{"formula": "Mo5W4Al intermetallic", "sg": "P4/mmm", "xc": "hybrid DFT (HSE06)", "N(E) within ~0.2 eV of EF [states/eV per atom]": 0.557, "G_VRH [GPa]": 111.3, "modulus of elasticity (Hill average) [GPa]": 293.4, "second-order elastic constant C11 [GPa]": 486.7, "second-order elastic constant C12 [GPa]": 168.2, "second-order elastic constant C13 [GPa]": 184.1}